Relaxed structures from a DFT study of these cases:
- C on Ga's site with added H near the interface of Al2O3 on cation-terminated In0.5Ga0.5As(001)
- C on Ga's site near the interface of Al2O3 on cation-terminated In0.5Ga0.5As(001)

They can include metastable forms and reference structures, such as a clean host or a free molecule. Learned potentials proposed many of the starting structures, and made any amorphous part.

A periodic cell (Al58As48CGa27H2In28O98, charge +3), relaxed in r2SCAN:
262
Lattice="11.849 0 0 0 11.7451 0 0.4268 0.5867 31.418" pbc="T T T"
In 0.452 0.127 0.045
In 6.511 5.631 0.014
Ga 9.086 3.141 0.102
O 7.882 10.61 0.128
Ga 2.638 3.314 0.233
In 11.42 6.605 0.262
In 6.126 0.056 0.462
Ga 8.962 9.279 0.846
Ga 2.896 9.171 0.852
As 4.374 4.726 1.532
As 7.647 1.802 1.677
As 10.259 4.707 1.672
As 1.676 1.662 1.836
As 1.542 7.46 1.837
As 7.529 7.463 1.758
As 10.547 10.771 1.898
As 4.422 10.614 2.019
In 0.044 3.208 3.13
In 5.915 3.252 3.086
Ga 9.012 0.346 3.237
Ga 3.099 6.069 3.197
Ga 8.88 6.059 3.246
In 5.993 8.944 3.297
In 0.072 9.098 3.323
Ga 3 0.33 3.397
As 4.457 1.773 4.738
As 10.323 1.803 4.736
As 1.699 4.603 4.661
As 7.527 4.601 4.708
As 10.299 7.541 4.696
As 7.639 10.508 4.661
As 4.341 7.564 4.76
As 1.69 10.519 4.81
In 6.02 0.213 6.147
In 0.095 6.089 6.125
In 11.892 0.27 6.184
Ga 3.038 3.179 6.187
Ga 8.914 3.182 6.186
In 5.982 6.101 6.183
Ga 3.026 9.05 6.242
Ga 8.962 9.027 6.153
As 10.339 4.613 7.629
As 10.322 10.492 7.646
As 1.687 1.692 7.683
As 7.601 1.672 7.669
As 4.409 4.621 7.672
As 1.659 7.55 7.664
As 7.602 7.561 7.66
As 4.402 10.528 7.674
Ga 8.954 0.186 9.112
In 5.998 3.14 9.127
In 11.891 3.133 9.131
Ga 3.029 6.079 9.093
Ga 8.99 6.068 9.082
In 5.985 9.039 9.102
In 11.903 9.019 9.115
Ga 3.028 0.219 9.163
As 10.309 1.631 10.646
As 4.444 1.669 10.644
As 1.672 4.608 10.57
As 7.666 4.573 10.601
As 4.4 7.532 10.558
As 10.365 7.476 10.593
As 1.603 10.5 10.645
As 7.614 10.452 10.598
Ga 3.004 3.134 12.014
In 6.039 6.072 11.978
Ga 8.913 8.871 11.986
Ga 2.999 8.975 11.98
Ga 9.065 3.173 12.112
In 11.973 6.04 12.098
In 6.103 11.967 12.09
In 11.85 11.943 12.204
As 4.423 4.631 13.412
As 4.415 10.449 13.379
As 1.66 1.727 13.566
As 10.405 4.576 13.636
As 7.649 7.428 13.55
As 1.667 7.593 13.56
As 10.13 10.279 13.584
As 7.6 1.734 13.771
In 6.123 9.126 14.813
Ga 3.045 11.865 14.805
Ga 3.234 6.203 14.855
In 5.934 3.335 15.065
Ga 9.046 6.031 15.112
In 11.707 8.785 15.081
In 11.909 3.087 15.187
C 8.112 0.887 15.415
As 8.47 10.768 15.427
As 2.117 4.454 16.204
As 1.475 10.598 16.175
As 4.626 1.327 16.294
As 4.563 7.676 16.424
As 7.729 4.473 16.599
As 10.408 7.29 16.787
Ga 8.525 1.944 17.118
As 10.917 1.877 17.295
Ga 2.839 9.102 17.484
Ga 8.969 9.129 17.509
Ga 3.238 2.743 17.641
In 6.532 6.504 17.748
H 11.015 3.134 18.13
In 1.668 5.798 18.242
O 1.57 7.87 18.2
O 7.349 8.382 18.187
In 5.867 0.595 18.507
In 1.143 11.817 18.476
O 1.797 2.089 18.679
O 7.808 1.323 18.77
O 4.416 3.371 18.936
O 2.803 10.274 18.979
O 8.766 10.271 19.026
O 3.397 6.03 19.533
O 5.714 10.399 19.617
O 4.16 0.798 19.705
O 6.096 5.954 19.738
Al 0.955 8.427 19.726
O 11.291 9.282 19.737
Al 7.221 9.421 19.655
O 0.835 4.673 19.792
Al 4.694 4.867 19.782
Al 1.236 2.973 20.113
Al 10.205 10.738 20.109
Al 3.992 10.837 20.177
O 11.824 11.664 20.156
Al 8.072 1.493 20.644
Al 4.397 2.325 20.676
O 11.941 7.138 20.654
O 6.324 2.206 20.768
O 11.526 2.544 20.78
O 2.355 8.413 20.85
O 9.639 0.571 21.017
Al 3.183 6.901 21.047
O 2.676 3.018 21.142
O 7.222 8.311 21.083
Al 0.514 5.584 21.265
Al 6.278 6.787 21.337
O 8.621 3.139 21.353
O 4.872 4.072 21.358
Al 10.906 8.467 21.419
O 9.539 9.712 21.444
Al 11.483 0.908 21.688
Al 6.795 3.71 21.833
O 3.234 10.675 21.819
O 7.402 11.938 21.832
Al 10.334 3.332 21.889
O 2.191 5.735 21.984
O 4.642 7.001 21.963
O 4.379 1.243 22.219
O 10.963 4.984 22.159
O 7.013 5.474 22.283
O 1.317 1.005 22.401
O 9.837 7.47 22.443
Al 2.163 9.321 22.417
Al 3.079 4.156 22.496
Al 8.427 8.65 22.483
O 0.343 9.178 22.461
Al 6.064 1.069 22.606
Al 9.014 11.5 22.764
Al 2.924 12.158 22.864
O 10.876 11.507 23.037
O 11.048 2.359 23.195
O 6.612 2.699 23.266
Al 10.283 6.093 23.45
O 1.6 3.831 23.603
O 2.868 8.141 23.578
O 4.194 4.813 23.695
O 8.521 10.014 23.679
Al 1.096 2.123 23.813
O 7.556 7.724 23.768
Al 11.837 10.305 23.827
O 8.871 1.208 23.883
Al 3.793 6.611 23.862
Al 7.325 6.003 23.989
O 1.819 10.394 24.042
O 8.985 5.195 24.188
O 6.239 0.477 24.35
O 2.829 1.376 24.371
O 11.758 6.424 24.391
Al 7.38 1.813 24.57
Al 1.17 5.172 24.75
O 5.264 6.847 24.772
Al 10.333 1.7 24.866
Al 2.408 9.025 25.068
Al 8.153 8.966 25.095
O 12.109 1.476 25.213
O 6.832 4.821 25.2
O 2.629 5.995 25.246
O 11.019 9.59 25.204
Al 5.072 4.721 25.256
O 6.352 9.569 25.39
O 9.448 7.583 25.511
O 10.265 3.386 25.743
Al 8.567 4.169 25.686
Al 11.401 7.819 25.688
Al 6.098 11.258 25.845
Al 3.721 1.519 25.905
Al 5.393 8.197 25.928
O 7.854 2.552 26.04
O 4.659 3.079 25.957
O 9.748 0.525 26.233
O 1.245 8.354 26.176
O 3.722 8.805 26.193
O 1.042 4.343 26.31
O 4.589 11.84 26.512
O 8.595 9.721 26.685
Al 10.28 10.538 26.69
Al 0.75 1.075 26.833
O 4.541 5.394 26.913
Al 2.632 5.135 27.038
O 11.139 6.607 27.02
Al 9.37 6.683 27.035
O 12.091 11.203 27.043
O 2.402 1.523 27.123
Al 11.419 3.691 27.083
O 6.591 7.498 27.084
O 8.745 5.059 27.233
O 6.956 12.082 27.198
Al 8.471 1.297 27.347
Al 2.6 8.138 27.581
Al 4.874 3.69 27.739
O 11.554 2.094 27.855
O 1.918 6.494 27.968
Al 7.636 8.862 28.033
Al 5.614 6.358 28.13
O 3.117 3.838 28.214
O 10.821 9.469 28.194
Al 12.104 6.238 28.426
O 4.178 7.603 28.372
O 6.059 9.738 28.435
Al 5.427 12.123 28.355
O 4.919 2.11 28.454
O 8.835 2.683 28.516
O 6.292 4.636 28.461
O 8.867 7.482 28.457
Al 12.207 10.441 28.604
Al 8.036 4.236 28.709
O 11.747 4.525 28.676
O 1.957 9.556 28.672
Al 3.088 1.975 28.763
O 9.24 12.06 28.79
O 3.717 11.922 29.142
Al 10.545 1.444 29.209
Al 5.191 8.592 29.426
Al 9.994 8.491 29.453
O 8.441 9.52 29.518
O 11.433 7.205 29.669
O 11.742 11.797 29.707
O 6.169 7.13 29.753
Al 3.018 10.495 29.758
Al 8.084 11.18 29.781
O 6.527 12.051 29.833
O 1.719 2.158 29.92
Al 0.626 3.56 30.013
O 8.324 4.751 30.436
O 10.882 2.696 30.563
O 4.168 9.395 30.582
H 4.12 3.265 30.691
O 1.471 4.667 31.078
O 10.444 8.81 31.185
O 2.128 10.79 31.249

A periodic cell (Al58As48CGa27H2In28O98, charge +1), relaxed in r2SCAN:
262
Lattice="11.849 0 0 0 11.7451 0 0.4268 0.5867 31.418" pbc="T T T"
In 6.516 5.624 0.024
In 0.456 0.118 0.058
Ga 9.087 3.129 0.103
O 7.883 10.595 0.126
Ga 2.653 3.299 0.247
In 11.419 6.588 0.264
In 6.13 0.043 0.465
Ga 8.965 9.263 0.85
Ga 2.898 9.16 0.856
As 4.387 4.706 1.532
As 7.655 1.782 1.674
As 10.263 4.687 1.671
As 1.684 1.644 1.836
As 1.549 7.439 1.826
As 7.539 7.442 1.762
As 10.554 10.744 1.897
As 4.43 10.593 2.021
In 0.043 3.176 3.141
In 5.923 3.225 3.097
Ga 9.022 0.314 3.243
Ga 3.1 6.042 3.201
Ga 8.884 6.031 3.258
In 5.996 8.916 3.305
In 0.077 9.065 3.33
Ga 3.004 0.303 3.406
As 4.463 1.741 4.742
As 10.32 1.771 4.74
As 1.698 4.577 4.66
As 7.531 4.571 4.717
As 10.305 7.507 4.705
As 7.643 10.471 4.662
As 4.343 7.532 4.76
As 1.691 10.487 4.811
In 0.092 6.044 6.148
In 6.026 0.17 6.158
In 11.891 0.232 6.196
Ga 3.039 3.145 6.192
Ga 8.919 3.142 6.203
In 5.982 6.067 6.199
Ga 3.028 9.012 6.25
Ga 8.96 8.986 6.173
As 10.333 4.569 7.649
As 7.6 1.628 7.676
As 1.674 1.666 7.68
As 4.405 4.584 7.679
As 1.661 7.512 7.669
As 7.6 7.518 7.681
As 4.412 10.481 7.682
As 10.312 10.457 7.656
In 6.003 3.1 9.14
Ga 3.033 6.041 9.111
Ga 8.975 6.003 9.123
In 6.001 9.004 9.142
In 11.893 8.969 9.12
Ga 8.947 11.89 9.147
Ga 3.03 0.19 9.152
In 11.885 3.083 9.162
As 4.426 1.637 10.637
As 7.66 4.489 10.646
As 1.657 4.583 10.579
As 10.35 7.437 10.596
As 4.413 7.48 10.579
As 7.608 10.426 10.648
As 1.612 10.456 10.61
As 10.305 1.582 10.669
Ga 2.996 3.109 12.019
In 6.051 6.007 12.021
Ga 2.994 8.938 11.971
Ga 8.971 8.862 12.037
In 11.944 5.998 12.117
In 6.064 11.95 12.131
Ga 9.003 3.021 12.22
In 11.838 11.839 12.187
As 4.382 10.398 13.377
As 1.646 1.667 13.519
As 4.371 4.62 13.454
As 1.673 7.548 13.547
As 10.409 4.496 13.642
As 7.669 7.38 13.564
As 10.155 10.279 13.63
As 7.494 1.667 13.842
In 6.111 9.079 14.791
Ga 3.038 11.851 14.789
Ga 3.192 6.19 14.909
In 11.754 8.793 15.03
In 5.879 3.303 15.081
Ga 9.012 5.906 15.099
In 11.997 3.068 15.173
As 8.244 10.747 15.452
C 7.915 0.841 15.552
As 1.49 10.588 16.179
As 4.501 1.382 16.32
As 1.999 4.578 16.33
As 4.561 7.67 16.436
As 7.689 4.443 16.618
As 10.367 7.311 16.724
Ga 8.554 1.895 17.106
As 10.941 1.879 17.284
Ga 2.822 9.07 17.491
Ga 8.903 9.251 17.47
Ga 3.179 2.865 17.661
In 6.527 6.51 17.758
In 0.647 5.992 17.969
H 11.06 3.1 18.165
O 1.538 7.887 18.207
O 7.366 8.382 18.206
In 5.857 0.602 18.439
In 1.083 11.878 18.434
O 1.792 2.121 18.691
O 7.797 1.334 18.783
O 4.447 3.365 18.936
O 2.724 10.238 19.021
O 8.753 10.297 19.07
O 3.45 6.062 19.51
O 5.689 10.387 19.594
O 4.172 0.794 19.702
O 0.754 4.744 19.715
Al 1.035 8.531 19.733
O 11.319 9.328 19.746
Al 7.208 9.431 19.659
Al 4.681 4.898 19.754
O 6.15 5.93 19.754
Al 1.216 3.06 20.067
Al 10.212 10.765 20.115
Al 3.969 10.837 20.157
O 11.823 11.7 20.16
Al 8.071 1.512 20.634
Al 4.388 2.35 20.635
O 11.961 7.19 20.613
O 6.326 2.22 20.794
O 11.534 2.58 20.779
O 2.392 8.428 20.89
O 9.644 0.6 21.032
Al 3.208 6.894 20.98
O 2.655 3.072 21.103
O 7.224 8.329 21.098
Al 0.539 5.633 21.218
O 8.627 3.168 21.345
O 4.868 4.091 21.348
Al 6.272 6.796 21.333
Al 10.933 8.498 21.402
O 9.563 9.742 21.464
Al 11.495 0.942 21.678
Al 6.783 3.74 21.82
O 3.247 10.705 21.83
O 7.406 11.957 21.833
Al 10.344 3.368 21.876
O 2.196 5.759 21.967
O 4.64 7.021 21.983
O 10.992 5.021 22.138
O 4.369 1.308 22.21
O 7.018 5.497 22.293
O 1.324 1.032 22.403
O 9.86 7.494 22.434
Al 2.192 9.336 22.437
Al 3.102 4.187 22.457
Al 8.444 8.669 22.48
O 0.364 9.199 22.462
Al 6.065 1.123 22.566
Al 2.937 0.455 22.845
Al 9.024 11.519 22.753
O 10.891 11.54 23.05
O 11.053 2.397 23.195
O 6.623 2.738 23.266
Al 10.312 6.111 23.432
O 1.628 3.85 23.596
O 2.891 8.169 23.607
O 4.207 4.836 23.681
O 8.531 10.034 23.683
Al 1.108 2.152 23.806
Al 3.827 6.639 23.812
O 7.582 7.741 23.778
Al 11.85 10.324 23.823
O 8.877 1.223 23.882
Al 7.354 6.019 23.984
O 1.822 10.406 24.065
O 9.013 5.215 24.184
O 6.231 0.507 24.331
O 2.838 1.388 24.371
O 11.776 6.442 24.391
Al 7.384 1.833 24.553
Al 1.197 5.19 24.734
O 5.273 6.861 24.774
Al 10.345 1.712 24.851
Al 2.419 9.043 25.086
Al 8.168 8.982 25.092
O 12.121 1.502 25.208
Al 5.082 4.761 25.241
O 6.85 4.847 25.2
O 2.654 6.007 25.244
O 11.034 9.602 25.203
O 6.361 9.587 25.389
O 9.466 7.601 25.519
O 10.272 3.395 25.745
Al 8.579 4.181 25.68
Al 11.416 7.829 25.688
Al 6.107 11.283 25.821
Al 3.737 1.541 25.894
O 4.67 3.106 25.945
Al 5.402 8.213 25.925
O 7.86 2.564 26.027
O 9.765 0.535 26.228
O 1.257 8.364 26.192
O 3.735 8.823 26.212
O 1.053 4.358 26.298
O 4.603 11.859 26.505
O 8.608 9.735 26.683
Al 10.295 10.548 26.682
Al 0.767 1.086 26.821
O 4.557 5.412 26.913
Al 2.648 5.15 27.021
O 11.154 6.61 27.019
Al 9.386 6.69 27.033
O 12.11 11.213 27.039
O 2.419 1.535 27.116
Al 11.437 3.697 27.074
O 6.598 7.514 27.085
O 8.754 5.071 27.23
O 6.97 12.091 27.185
Al 8.484 1.311 27.336
Al 2.616 8.143 27.588
Al 4.886 3.704 27.724
O 11.568 2.098 27.847
O 1.934 6.498 27.969
Al 7.65 8.873 28.029
Al 5.626 6.37 28.132
O 3.131 3.85 28.201
O 10.84 9.475 28.187
Al 5.443 12.135 28.345
O 4.933 2.123 28.439
Al 12.121 6.238 28.422
O 4.19 7.608 28.386
O 6.074 9.745 28.442
O 8.83 2.693 28.502
O 6.301 4.647 28.458
O 8.88 7.49 28.453
Al 12.226 10.445 28.596
Al 8.043 4.245 28.705
O 11.765 4.525 28.671
O 1.976 9.565 28.674
Al 3.102 1.988 28.757
O 9.255 12.072 28.788
O 3.736 11.931 29.137
Al 10.574 1.435 29.206
Al 10.01 8.496 29.448
Al 5.209 8.598 29.432
O 8.462 9.533 29.505
O 11.45 7.207 29.663
O 11.759 11.793 29.704
O 6.187 7.135 29.756
Al 3.039 10.506 29.761
Al 8.098 11.189 29.779
O 6.543 12.063 29.825
O 1.726 2.153 29.904
Al 0.64 3.556 30.011
O 8.333 4.749 30.432
O 10.893 2.692 30.553
O 4.184 9.402 30.582
H 4.114 3.237 30.686
O 1.488 4.656 31.077
O 10.447 8.798 31.18
O 2.141 10.79 31.246

A periodic cell (Al58As48CGa27H2In28O98, net moment 1 μB), relaxed in r2SCAN:
262
Lattice="11.849 0 0 0 11.7451 0 0.4268 0.5867 31.418" pbc="T T T"
In 6.536 5.622 0.026
In 0.468 0.112 0.06
Ga 9.107 3.129 0.107
O 7.908 10.6 0.123
Ga 2.672 3.3 0.243
In 11.444 6.594 0.272
In 6.157 0.052 0.463
Ga 8.992 9.269 0.85
Ga 2.918 9.165 0.862
As 4.408 4.713 1.525
As 7.679 1.792 1.678
As 10.285 4.694 1.67
As 1.707 1.648 1.828
As 1.572 7.448 1.833
As 7.563 7.453 1.754
As 10.578 10.752 1.896
As 4.453 10.604 2.014
In 0.077 3.189 3.138
In 5.952 3.248 3.1
Ga 9.058 0.332 3.246
Ga 3.134 6.056 3.202
Ga 8.913 6.053 3.257
In 6.029 8.938 3.304
In 0.109 9.085 3.338
Ga 3.037 0.323 3.404
As 4.497 1.762 4.737
As 10.359 1.791 4.738
As 1.731 4.594 4.651
As 7.56 4.601 4.713
As 10.334 7.532 4.702
As 7.681 10.495 4.651
As 4.379 7.55 4.752
As 1.726 10.514 4.809
In 0.13 6.07 6.14
In 6.083 0.209 6.152
In 0.088 0.262 6.21
Ga 3.075 3.172 6.191
Ga 8.962 3.18 6.196
In 6.022 6.101 6.21
Ga 3.071 9.04 6.244
Ga 8.997 9.021 6.176
As 10.367 4.611 7.639
As 1.699 7.54 7.65
As 1.724 1.704 7.683
As 7.643 1.683 7.667
As 4.44 4.613 7.675
As 7.639 7.561 7.684
As 4.479 10.508 7.652
As 10.345 10.496 7.657
Ga 3.122 0.223 9.128
Ga 8.999 0.218 9.149
In 6.052 3.151 9.149
Ga 3.07 6.079 9.107
Ga 9.021 6.052 9.136
In 11.923 8.984 9.111
In 11.92 3.13 9.156
In 6.05 9.052 9.155
As 1.712 10.464 10.517
As 4.512 1.662 10.64
As 1.691 4.633 10.568
As 4.465 7.511 10.571
As 10.375 7.492 10.62
As 7.657 10.503 10.64
As 10.364 1.636 10.666
As 7.679 4.565 10.661
Ga 3.071 3.16 11.977
Ga 3.038 8.967 11.951
In 11.971 6.035 12.128
In 6.109 6.113 12.082
Ga 9.045 9.011 12.07
In 11.984 11.841 12.079
In 6.159 0.252 12.194
Ga 9.033 3.093 12.211
As 1.703 1.724 13.418
As 4.411 4.657 13.44
As 4.395 10.448 13.357
As 1.69 7.597 13.546
As 10.399 4.565 13.648
As 7.684 7.573 13.611
As 10.281 10.545 13.589
As 7.665 1.704 13.899
Ga 3.08 11.959 14.744
Ga 3.091 6.105 14.907
In 6.026 9.166 14.896
In 5.901 3.272 15.036
In 11.758 8.927 14.97
In 11.758 2.776 15.07
Ga 8.985 6.003 15.088
As 10.364 0.467 15.714
C 8.459 0.951 15.697
As 1.772 4.451 16.244
As 1.57 10.632 16.175
As 4.486 1.442 16.313
As 7.514 10.965 16.28
As 4.484 7.601 16.426
As 7.632 4.524 16.576
As 10.364 7.422 16.665
Ga 8.627 2.196 17.396
Ga 2.817 9.031 17.496
Ga 8.84 9.25 17.486
Ga 3.097 2.874 17.613
In 6.458 6.504 17.767
H 10.039 2.643 17.882
In 0.579 5.976 17.912
O 1.498 7.869 18.201
O 7.371 8.3 18.277
In 5.977 12.077 18.269
In 1.237 11.763 18.505
O 1.669 2.083 18.613
O 7.769 1.377 18.865
O 4.359 3.356 18.917
O 2.771 10.201 19.043
O 8.752 10.218 19.154
O 3.431 6.064 19.496
O 4.277 0.725 19.625
O 0.719 4.725 19.681
Al 4.634 4.872 19.743
Al 0.999 8.452 19.749
Al 7.22 9.347 19.718
O 5.691 10.249 19.687
O 6.121 5.882 19.769
O 11.336 9.321 19.811
Al 1.164 3.031 20.018
Al 10.199 10.737 20.136
O 11.778 11.734 20.091
Al 4.032 10.8 20.175
Al 4.394 2.296 20.56
O 11.922 7.151 20.64
Al 8.042 1.503 20.668
O 11.502 2.569 20.781
O 6.305 2.232 20.856
O 2.36 8.389 20.898
Al 3.188 6.863 20.98
O 9.632 0.574 21.069
O 2.613 3.013 21.052
Al 0.52 5.584 21.203
O 7.238 8.258 21.157
O 4.802 4.07 21.341
Al 6.25 6.75 21.34
O 8.605 3.154 21.393
Al 10.928 8.479 21.446
O 9.567 9.725 21.519
Al 11.471 0.927 21.668
O 3.24 10.671 21.829
Al 10.324 3.346 21.888
Al 6.758 3.724 21.855
O 2.18 5.711 21.948
O 7.388 11.952 21.865
O 4.617 6.989 21.989
O 4.34 1.273 22.169
O 10.981 4.992 22.151
O 6.985 5.473 22.329
O 1.303 0.99 22.396
Al 3.108 4.134 22.409
Al 2.188 9.305 22.44
O 9.859 7.471 22.475
Al 8.445 8.639 22.522
O 0.364 9.169 22.499
Al 6.036 1.13 22.564
Al 9.014 11.495 22.767
Al 2.924 12.169 22.831
O 10.89 11.524 23.07
O 11.045 2.375 23.202
O 6.585 2.735 23.31
Al 10.309 6.077 23.449
O 1.632 3.811 23.583
O 2.887 8.135 23.61
O 4.192 4.795 23.675
O 8.52 10.019 23.715
Al 1.097 2.122 23.793
Al 3.827 6.601 23.8
O 7.588 7.721 23.831
Al 11.855 10.311 23.842
O 8.864 1.203 23.898
Al 7.329 6.005 24.016
O 1.83 10.382 24.078
O 8.998 5.2 24.205
O 6.201 0.493 24.339
O 2.837 1.353 24.36
O 11.777 6.407 24.404
Al 7.367 1.808 24.566
Al 1.206 5.152 24.72
O 5.28 6.83 24.759
Al 10.342 1.685 24.85
Al 2.422 9.011 25.087
Al 8.171 8.963 25.12
O 12.122 1.479 25.208
Al 5.072 4.713 25.232
O 6.84 4.819 25.226
O 2.656 5.976 25.243
O 11.039 9.582 25.219
O 6.359 9.567 25.405
O 9.48 7.586 25.546
Al 8.573 4.156 25.689
Al 11.418 7.802 25.696
O 10.268 3.37 25.75
Al 6.097 11.261 25.823
Al 3.73 1.506 25.885
O 4.663 3.07 25.948
Al 5.407 8.18 25.916
O 7.856 2.538 26.041
O 9.768 0.51 26.233
O 1.261 8.338 26.199
O 3.74 8.786 26.212
O 1.058 4.328 26.291
O 4.596 11.832 26.517
O 8.61 9.715 26.707
Al 10.299 10.526 26.693
Al 0.765 1.067 26.821
O 4.559 5.385 26.908
Al 2.648 5.125 27.014
O 11.162 6.582 27.031
Al 9.396 6.664 27.048
O 12.114 11.194 27.047
O 2.419 1.51 27.114
Al 11.44 3.677 27.07
O 6.601 7.488 27.085
O 8.758 5.046 27.241
O 6.968 12.067 27.185
Al 8.486 1.284 27.337
Al 2.62 8.118 27.591
Al 4.887 3.681 27.722
O 11.568 2.08 27.847
O 1.941 6.472 27.971
Al 7.652 8.846 28.045
Al 5.628 6.344 28.13
O 3.131 3.825 28.197
O 10.846 9.456 28.198
Al 5.446 12.116 28.348
O 4.938 2.103 28.446
Al 12.129 6.215 28.433
O 4.192 7.582 28.393
O 8.838 2.665 28.515
O 6.303 4.622 28.461
O 8.886 7.467 28.466
O 6.081 9.72 28.455
Al 12.23 10.431 28.607
Al 8.047 4.219 28.712
O 11.774 4.503 28.67
O 1.979 9.544 28.679
Al 3.106 1.967 28.752
O 9.261 12.045 28.784
O 3.741 11.91 29.138
Al 10.57 1.425 29.207
Al 5.211 8.572 29.437
Al 10.019 8.478 29.457
O 8.466 9.507 29.522
O 11.456 7.185 29.671
O 11.762 11.783 29.708
O 6.196 7.114 29.752
Al 3.044 10.486 29.762
Al 8.105 11.168 29.781
O 6.552 12.045 29.825
O 1.735 2.135 29.903
Al 0.653 3.541 30.011
O 8.345 4.737 30.432
O 10.904 2.682 30.555
O 4.189 9.383 30.585
H 4.131 3.245 30.676
O 1.504 4.649 31.065
O 10.477 8.805 31.179
O 2.152 10.782 31.247
